Simulation summary

α-cristobalite SiO2(101) with 4.9 Q³ silanols/nm², C atom (in C12H29HfO4; bonded to 3 H and C; one of 8 alike) of reacted Hf(OiPr)4 (turned into C12H29HfO4 (with H from the slab, on O)), adsorbate coverage of 0.61 per nm² | r2SCAN+rVV10 (remark: other products may be lower) | C–H bond length: 1.09 Å | bond distance R(C–C): 1.52 Å | height above the topmost non-hydrogen atom of the adsorbate-free surface: 3.4 Å